Computed values

## AlSb (space group F-43m), hydrogen interstitial defect (H_i), charge state +1
r2SCAN meta-GGA results
remark: rough, as an atom is too loosely held to be harmonic
stretching force constant between H and Al (the nearest Al): 2.6 eV/Å²
stretching force constant between H and Sb (the nearest Sb): 7.6 eV/Å²
stretching force constant between H and Sb (the 2nd to 4th nearest Sb): 0.4 eV/Å²
stretching force constant between H and Al (the 2nd nearest Al): 0.2 eV/Å²
stretching force constant between H and Al (the 3rd to 4th nearest Al): 0.2 eV/Å²